Simulation summary

We ran r²SCAN+rVV10 on W(NtBu)2(NMe2)2 adsorbed on fluorinated bixbyite In2O3(111), with 3.4 bridging F per nm² (non-dissociative adsorption, θ = 0.56 nm⁻²) (remark: a bond of the surface opens) and found that its shortest bond from adsorbate W to surface O is 2.36 Å, its shortest bond from adsorbate N to surface In is 2.28 Å, its shortest bond from adsorbate W to surface F is 2.23 Å, its largest change in W-N bond length on adsorption is 0.155 Å, its largest change in C-N bond length on adsorption is 0.032 Å and its largest change in C-H bond length on adsorption is 0.010 Å.